DFT results

La2TiO5 (No. 14) / HSE06 / theoretical electronic band gap: 5.39 eV
NaAlHfO4 (No. 62), start: r²SCAN / GW (G0W0 from r2SCAN) / theoretical electronic band gap: 7.05 eV
AgCuReCl6 (No. 4) / HSE06 / theoretical electronic band gap: 2.27 eV
Ba2AlPaO6 (No. 225) / HSE06 / theoretical electronic band gap: 5.13 eV